Q: What does DFT (LDA) give for Si substituting for Ge (site 2 of 3) in CaGeO3 wollastonite (P-1) (1 in 6) (remark: doubtful: it includes the strain energy of another functional's geometry)?
A: The substitution energy is -4.07 eV.

Q: What does BEEF-vdW give for PdPt4V5 (P4/mmm)?
A: The formation energy from the elements is -0.43 eV atom⁻¹.

Q: What does DFT-r2SCAN give for KSeO4F (P-1)?
A: The average electron effective mass is 2.58 m₀.

Task: estimate the HSE06+D3 result for InSbSe (Pm).
Answer: calculated band-gap energy 1.41 eV